First-principles data

[LDA] AgInSn2 in P-6m2, -2% uniaxial strain along [11-20]: calculated band gap = 0.00 eV